First-principles data

InGaZnO4 in the amorphous phase, Zn atom (neighbours O at 1.95, 1.98, 2.07 and 2.11 Å; H at 1.69 Å; nearest metal Zn at 2.72 Å; 1.69 Å from the defect) at interstitial H (charge 0; as H on metal; nearest metals Zn at 1.7 Å, Ga at 2.2 Å, Zn at 2.8 Å, Ga at 2.8 Å and Ga at 3.0 Å); LAK on r²SCAN geometries (remark: a learned potential made the glass; this form is never the stable one in HSE06); l = 0 component of the spin population in the atom's PAW augmentation sphere -0.014 electrons; l = 1 projected spin population in the atom's PAW augmentation sphere 0.013 electrons; d-orbital spin population in the atom's PAW sphere 0.080 electrons